formula	symmetry	functional	result
aluminum titanate	Cmc2₁, #36	r²SCAN	hydrostatic pressure coefficient of the energy gap 7.0 meV/GPa; calculated bandgap volume deformation potential αV -1.46 eV; bulk modulus 209 GPa
FeRh4Zn2Sn	P4/mmm	r²SCAN	C_abs/V of a small sphere in water (400–700 nm) 12 μm²/μm³; C_abs/V of a small sphere in water (700–1350 nm) 4.8 μm²/μm³
CuH₃IO₆·H₂O	P2₁2₁2₁, #19	r2SCAN+rVV10	electron m* (∥ a) 4.2 m_0; electron effective mass along c 15 m_0
C₁₁H₁₁N₃O₆S	Cc, #9	HSE06	calculated lowest direct bandgap 2.84 eV; calculated band gap with SOC 2.84 eV
La₂PtCu₃	Fmmm, #69	r²SCAN	Cu 3d orbital occupancy per atom 9.7; centroid of the occupied Cu 3d PDOS (EF = 0) -3.09 eV
Nb₂F₁₃	P1̄, #2	r2SCAN+rVV10	F–F nearest-neighbor distance 1.40 Å; Nb–F nearest-neighbor distance 1.83 Å
Cs₂OsP₂	Ibam, #72	r2SCAN+rVV10	L* 56; CIELAB a* (+ red, − green) -2; b* value -6; CIELAB chroma C* 6
LaNi₉Si₃	C2/m, #12	r²SCAN	electric field gradient (EFG) Vzz at lanthanum nuclei 3.31 ×10²¹ V/m²; EFG asymmetry parameter η at the La site 0.80; magnitude of the La quadrupole coupling constant 16.5 MHz; highest pure quadrupole resonance frequency of lanthanum 3.29 MHz
SrAuBi	P63/mmc	r2SCAN+rVV10	mean Sr Bader volume 20.3 Å³; mean Au Bader volume 31.3 Å³; mean Bi Bader volume 36.3 Å³
CrO(SO₄)	Pnma, #62	r2SCAN+U	calculated bandgap 0.0 eV
Ba₂AgGe₃	Fmmm, #69	r²SCAN	C_abs/V of a small sphere in water (400–700 nm) 13 μm²/μm³; C_abs/V of a small sphere in water (700–1350 nm) 5.4 μm²/μm³
C12H14Cu3I3N4S	P-1	r2SCAN+rVV10	electric field gradient (EFG) Vzz at sulfur nuclei -23.7 ×10²¹ V/m²; EFG asymmetry parameter η at the S site 0.62; magnitude of the S quadrupole coupling constant 39.8 MHz; highest pure quadrupole resonance frequency of sulfur 21.1 MHz
In3Ga4Sn	Pmmn	r²SCAN	interband part of Im ε(ω) at a photon energy of 0.5 eV 215; interband part of Im ε(ω) at a photon energy of 0.75 eV 141; interband part of Im ε(ω) at a photon energy of 1 eV 95; interband part of Im ε(ω) at a photon energy of 1.25 eV 64; interband part of Im ε(ω) at a photon energy of 1.5 eV 45; interband part of Im ε(ω) at a photon energy of 2 eV 24
BaAu2Zn3	P6/mmm	r²SCAN	Au–Zn nearest-neighbor distance 2.71 Å; Ba–Au nearest-neighbor distance 3.37 Å
Au14InGe	Amm2	r²SCAN	Au 5d partial density of states at the Fermi level per eV per Au atom 0.075; In 5s partial density of states at the Fermi level per eV per In atom 0.10; In 5p partial density of states at the Fermi level per eV per In atom 0.32; Ge 4s partial density of states at the Fermi level per eV per Ge atom 0.067; Ge 4p partial density of states at the Fermi level per eV per Ge atom 0.41
B33 HfPt	-	r²SCAN	Hf 5d partial density of states at the Fermi level per eV per Hf atom 0.48; Pt 5d partial density of states at the Fermi level per eV per Pt atom 0.095
NaFeV2O7	C2	r2SCAN+U	maximum spin moment within an atomic sphere 4.02 μB
C4H32N2O20P4Zn	P-1	r2SCAN+rVV10	electric field gradient (EFG) Vzz at nitrogen nuclei 3.15 ×10²¹ V/m²; EFG asymmetry parameter η at the N site 0.27; magnitude of the N quadrupole coupling constant 1.56 MHz; highest pure quadrupole resonance frequency of nitrogen 1.27 MHz; electric field gradient (EFG) Vzz at zinc nuclei 2.91 ×10²¹ V/m²; EFG asymmetry parameter η at the Zn site 0.37
La4AuTeSe2	P2/m	r2SCAN+rVV10	Te 5s orbital occupancy per atom 1.5; centroid of the occupied Te 5s PDOS (EF = 0) -11.96 eV; Te 5p orbital occupancy per atom 4.3; centroid of the occupied Te 5p PDOS (EF = 0) -3.68 eV; Se 4p orbital occupancy per atom 4.5; centroid of the occupied Se 4p PDOS (EF = 0) -4.19 eV
Sr6Sb3O2	I4/mmm	r2SCAN+rVV10	electric field gradient (EFG) Vzz at oxygen nuclei -0.30 ×10²¹ V/m²; EFG asymmetry parameter η at the O site 0.00; magnitude of the O quadrupole coupling constant 0.189 MHz; highest pure quadrupole resonance frequency of oxygen 0.057 MHz
Sm₆Co₂In	Immm, #71	r²SCAN	elastic shear modulus 21.3 GPa; E 55.7 GPa; Poisson's ratio ν 0.31; D_calc 7.80 g/cc; bulk modulus 47.5 GPa; AU 0.14
barium copper niobate	C2/m, #12	r2SCAN shifted to the HSE06 gap	energy at which direct absorption first reaches 1 per micrometre 3.62 eV; calculated absorption threshold measured from the band-gap energy 0.12 eV; energy at which direct absorption first reaches 10 per micrometre 4.52 eV; 589 nm absorption coefficient due to k-conserving transitions 0.00 per μm; photovoltaic efficiency limit of a 0.5 μm film from direct optical transitions 0.8 %
C18H18N2O8	P-1	r2SCAN+rVV10	mean C Bader volume 8.3 Å³; mean H Bader volume 4.8 Å³; mean O Bader volume 16.9 Å³; mean N Bader volume 14.4 Å³
ZnMoO4	P2/c	r2SCAN + spin-orbit coupling	magnitude of the valence-band spin splitting 0.00 meV; valence-band spin-splitting coefficient α 0.00 eV Å; conduction-electron spin splitting 0.00 meV; spin-splitting coefficient αCB 0.00 eV Å
C16H20N8O8Zn	P-1	r2SCAN+rVV10	C45 5.9 GPa; C46 9.8 GPa; C56 4.3 GPa
BaPt₃Ga₄	P4/mmm, #123	r²SCAN	intensity reflection coefficient at 450 nm 52 %; intensity reflection coefficient at 550 nm 62 %; intensity reflection coefficient at 633 nm 62 %; intensity reflection coefficient at 650 nm 65 %
LiBa₂TcN₄	P2₁/m, #11	r²SCAN	mean Li Bader volume 3.4 Å³; mean Ba Bader volume 24.9 Å³; mean Tc Bader volume 11.7 Å³; mean N Bader volume 18.0 Å³
Ti₃Pd₄Sn	Pmma, #51	r²SCAN	total magnetic moment per atom 0.0 μB per atom
Au8Al	I4/mmm	r²SCAN	Au 5d orbital occupancy per atom 9.7; centroid of the occupied Au 5d PDOS (EF = 0) -4.62 eV; Al 3p orbital occupancy per atom 2.4; centroid of the occupied Al 3p PDOS (EF = 0) -4.71 eV
NaNpSe₂	R3̄m, #166	r2SCAN+rVV10 shifted to the HSE06 gap	static refractive index n(0) 2.59; optical dielectric constant 6.73; real refractive index (589 nm) 2.87; Δn(λ → ∞) 0.570; birefringence at 589 nm 1.046; energy at which direct absorption first reaches 1 per micrometre 1.56 eV
RbNa₅Be₈O₁₁	P1̄, #2	r²SCAN	ΔE(VB1–VB2) 0.00 eV
MnCo5	Cmmm	r²SCAN	volume per atom 11 Å^3/atom